DFT results

| compound | symmetry | system | functional | remark | defect–defect interaction energy (negative if attractive) [eV] |
|---|---|---|---|---|---|
| Zr5TaAsN5 | P1 | middle pair | PET-OMAD-S (machine-learned potential) | doubtful: the cells may differ in a second way, such as a distortion that only some of them made, so their differences needn't come from the stated change | -0.942 |